DFT results

| compound | symmetry | system | functional | remark | largest spin moment on one atom [μB] |
|---|---|---|---|---|---|
| CrOCl | - | sheet, +0.8% biaxial strain in its plane | hybrid DFT (HSE06) | - | 2.935 |
| Ni2AlO4 | I41/amd | - | DFT (PBE) | not the ground state | 1.232 |
| ilmenite-type MnSnO3 | R-3 | +1.5% shear strain between [11-20] and [0001] | DFT (r2SCAN) | not the ground state | 4.529 |
| Zr2VWSe8 | - | sheet, on the lattice of Zr2VWS8 | DFT (PBEsol) | doubtful | 0.965 |